crystal; space group; system; theory; remark; result; measured
Bi2F8Fe; C2/m; -; r2SCAN; -; magnetic moment per atom 0.36 Bohr magnetons per atom; -
CsHg2TlTe4; I222; -; mTASK; -; "photon energy at which the absorption coefficient reaches 10 μm⁻¹ 2.190 eV; 589 nm reflectivity 28.81 %; n(589 nm) 3.304; extinction coefficient at 589 nm 0.203; n(193 nm) 1.851; extinction coefficient at 193 nm 1.023"; -
In2Pd3Zn(101); P4/mmm; 12.0 Å thick film; HSE06; -; calculated band gap 0.00 eV; -
GeBiTe3; P-1; Si substituting for Ge, 1 in 6; HSE06; -; calculated energy of the lowest unoccupied state relative to the highest occupied state 0.000 eV; -
AgAuPd; -; thin (100)-oriented layer, ~9 Å thick, indexed on the ordered crystal's axes, outermost Ag replaced by Cu; HSE06; -; calculated band gap 0.00 eV; -
Cd2HgMg2S5(010); Cm; 6.1 Å thick film; HISS; -; ionization potential 6.89 eV; -
Ni3Sn7; Im-3m; -; r2SCAN; -; a 9.344 Å; -
AgAlCoTi; P4mm; -; HSE12s; -; calculated band gap 0.00 eV; -
Ni8Sb(101); I4/mmm; 12.9 Å thick film; HSE12s; -; calculated band gap 0.00 eV; -
CGa2Mo2; P6_3/mmc; Al_Mo defect, 1 out of 16; WC; doubtful: it includes the strain energy of another functional's geometry; substitution energy E_sub 0.97 eV; -
Cu2S3Si(010); Imm2; 10.8 Å thick film; MS0; -; calculated band gap 0.71 eV; bulk Cu2S3Si (phase not stated): band gap 2.56 eV
Cu4Pt5; P1; neutral Vac_Pt defect (site 5 of 5), platinum-rich, 36 atoms/cell; r2SCAN; -; E_f 1.45 eV; -